Simulation summary

Rb3CeAc3O8 in No. 166 by r2SCAN shifted to the HSE06 gap+SOC → static refractive index n(0) 1.79, optical dielectric constant 3.20, refractive index at 589 nm 1.82, long-wavelength Δn 0.103, birefringence value (Δn) at λ = 589 nm 0.115, Abbe number (νd) 35
LaY2Ni4In2 in C2/m by r²SCAN → orbital-resolved DOS at EF for La 5d (eV⁻¹ per La atom) 0.79, orbital-resolved DOS at EF for La 4f (eV⁻¹ per La atom) 0.075, orbital-resolved DOS at EF for Y 4d (eV⁻¹ per Y atom) 0.64, orbital-resolved DOS at EF for Ni 3d (eV⁻¹ per Ni atom) 0.58, orbital-resolved DOS at EF for In 5s (eV⁻¹ per In atom) 0.031, orbital-resolved DOS at EF for In 5p (eV⁻¹ per In atom) 0.60
CaPt2Al in No. 59 by r²SCAN → electric field gradient (EFG) Vzz at calcium nuclei -2.78 ×10²¹ V/m², (Vxx − Vyy)/Vzz at the Ca site 0.57, magnitude of CQ(Ca) 2.75 MHz, max. NQR freq. (Ca) 0.568 MHz, electric field gradient (EFG) Vzz at aluminum nuclei 3.04 ×10²¹ V/m², (Vxx − Vyy)/Vzz at the Al site 0.24
CdPdNpO6 in No. 163 by HSE06 → calculated bandgap energy 2.80 eV
Ca2PdCu2 in Immm by r²SCAN → density of states at the Fermi energy 0.43 per eV per atom
Ca2MgRh4As3 in P-4m2 by r²SCAN → Rh 4d orbital occupancy per atom 8.5, centroid of the occupied Rh 4d PDOS (EF = 0) -2.67 eV, As 4s orbital occupancy per atom 1.6, centroid of the occupied As 4s PDOS (EF = 0) -12.03 eV, As 4p orbital occupancy per atom 3.8, centroid of the occupied As 4p PDOS (EF = 0) -4.31 eV
C6H12ClNO2 in P21 by r2SCAN+rVV10 → energy above the convex hull 109 meV per atom, cohesive energy 4.35 eV per atom, density 1.44 g/cm3
TaNbRu2Sb2 in Pm by r²SCAN → calculated bandgap energy 0.65 eV